Computed values

Crystal	Symmetry	Method	DOS at E$_{F}$ [per eV per atom]
Ca$_{3}$Zn$_{2}$P$_{4}$	C2/m, No. 12	r2SCAN	0.062
Ca$_{2}$Pd$_{3}$GaGe$_{4}$	P$\bar{4}$m2, No. 115	r2SCAN	0.41
Ta$_{2}$Ni$_{2}$Rh	P4/mbm, No. 127	r2SCAN	0.34
ordered Ta$_{0.25}$Nb$_{0.75}$V$_{2}$	P3m1, No. 156	r2SCAN	0.85
FeCu$_{2}$Zn$_{8}$	C2/m, No. 12	r2SCAN	0.25
Y$_{2}$RhSn$_{4}$	Amm2, No. 38	r2SCAN	0.47
Ca$_{5}$Zn$_{2}$Al	I4/mcm, No. 140	r2SCAN	0.70
Y$_{2}$RuGa	P4/mmm, No. 123	r2SCAN	0.43
ordered Cu$_{3}$Sn$_{0.5}$Si$_{0.5}$	Pmm2, No. 25	r2SCAN	0.24
LaIn$_{2}$Sb$_{2}$	Cmcm, No. 63	r2SCAN+rVV10	0.28
Ca$_{2}$Pt$_{6}$AlB	R$\bar{3}$m, No. 166	r2SCAN	0.38
Ni$_{2}$PtSi	Fmmm, No. 69	r2SCAN	0.30
NiAuAs$_{2}$	P$\bar{3}$m1, No. 164	r2SCAN	0.38
BaCaSn$_{3}$	P4$_{2}$/mmc, No. 131	r2SCAN	0.33
Sc2RhIr	P4/mmm	r2SCAN	0.25
Y$_{2}$AuSn	P2$_{1}$/m, No. 11	r2SCAN	0.77